- 0.50 ML O/W(110) in the (2×1) phase (3-fold hollow sites), reaction Hf(NMe2)4 → Hf(NMe2)3* + NMe2* (Hf(NMe2)4 = tetrakis(dimethylamido)hafnium) at a full inhibitor layer of aniline (bound by aniline → C6H6N* + ½ H2; 3.5 per nm²), less one molecule per cell,, lateral cell area 1.70 nm², under 10 Pa of gas: transition-state theory on rev-vdW-DF2//r2SCAN+rVV10 (remark: not checked against measurements; from a constrained structure, not a true saddle; the product can fall back, so it assumes a further step that takes 1 s; with estimated vibrations) log10 of the net rate per site in s⁻¹ at 150 °C, for this reaction in the absence of competing ones -19.6, log10 of the net rate per site in s⁻¹ at 250 °C, for this reaction in the absence of competing ones -19.7, log10 of the net rate per site in s⁻¹ at 350 °C, for this reaction in the absence of competing ones -19.8
- amorphous HfO2 with 6.7 OH per nm², reaction [C6H4FN]H* + Hf(NMe2)4 → [C6H4FN]Hf(NMe2)3* + HNMe2 (Hf(NMe2)4 = tetrakis(dimethylamido)hafnium) at a full inhibitor layer of FC6H4NH2 (bound by FC6H4NH2 + OH* → C6H5NF* + H2O; 3.3 per nm²), 1.19 nm² cell, gas at 10 Pa: transition-state theory on rev-vdW-DF2//r2SCAN+rVV10 (remark: not checked against measurements; an unconfirmed saddle; one patch of a glass that a learned potential made; other bonds change too; with estimated vibrations) log10 of the net rate per site in s⁻¹ at 150 °C, for this reaction in the absence of competing ones -15.2, log10 of the net rate per site in s⁻¹ at 250 °C, for this reaction in the absence of competing ones -13.7, log10 of the net rate per site in s⁻¹ at 350 °C, for this reaction in the absence of competing ones -12.7
- amorphous Si3N4 with 4.3 NH2 and 4.3 NH per nm², carrying the product of Ru(PhEt)(Et-chd) → Ru(PhEt)* + Et-chd, reaction Ru(PhEt)* + H2 → Ru(PhEt)(H2) (which leaves the surface, with the co-reactant's H-H bond parted), lateral cell area 1.16 nm², under 10 Pa of gas: transition-state theory on optB88-vdW//r2SCAN+rVV10 (remark: not checked against measurements; a higher saddle may lie on the way; a lower path may exist; a spin crossing wasn't calculated; a structure isn't fully relaxed; an upper limit; includes a rearrangement of the surface; its edge-sharing tetrahedra may be unusually reactive; its electronic state is in doubt; one patch of a glass that a learned potential made; the final products' energy is unknown; the precursor's own reaction is doubtful; the reference surface relaxed to a lower form; the slab has a lower form; the surface rearranged as it relaxed) log10 of the net rate per site in s⁻¹ at 150 °C, for this reaction in the absence of competing ones -1.4, log10 of the net rate per site in s⁻¹ at 250 °C, for this reaction in the absence of competing ones -0.5, log10 of the net rate per site in s⁻¹ at 350 °C, for this reaction in the absence of competing ones 0.1, log10 of the net rate per site in s⁻¹ at 450 °C, for this reaction in the absence of competing ones 0.6
- OH-covered wurtzite CoO(0001) (5.7 bridging OH/nm²) as a model for the native oxide on Co, reaction C6H11O* + H2O → C6H12O + OH* at a full inhibitor layer of 3-hexyne (bound by hexyne + H* → C6H11*; 2.8 per nm²), lateral cell area 1.40 nm², under 10 Pa of gas: transition-state theory on r2SCAN+rVV10 (remark: this method missed its lab check on layers' densities and losses; a higher saddle may lie on the way; includes a rearrangement of the surface; the top comes before the co-reactant splits) log10 of the net rate per site in s⁻¹ at 150 °C, for this reaction in the absence of competing ones -4.2, log10 of the net rate per site in s⁻¹ at 250 °C, for this reaction in the absence of competing ones -3.3, log10 of the net rate per site in s⁻¹ at 350 °C, for this reaction in the absence of competing ones -2.6, log10 of the net rate per site in s⁻¹ at 450 °C, for this reaction in the absence of competing ones -2.1